| compound | symmetry | system | method | remark | result |
|---|---|---|---|---|---|
| Ga1 In3 S1 Se3 | No. 156 | neutral Ga-on-S antisite, 32-atom cell, from the pure elements | LDA | doubtful: it includes the strain energy of another functional's geometry | defect formation energy 3.07 eV |
| Bi1 In2 Sb1 | - | (11-20)-cut slab, about 7 Å thick ({110} on the underlying cubic axes) | rSCAN | - | ionization potential 4.61 eV |